Calculated properties

formula & space group & method & remark & energy relative to the composition-weighted average of InAl$_2$P$_2$Sb and InAl$_2$As$_2$Sb in their Imm2 forms [meV/atom] \\
\hline
InAl2AsPSb & C2 & TPSS & doubtful: it includes the strain energy of another functional's geometry & 0.349 \\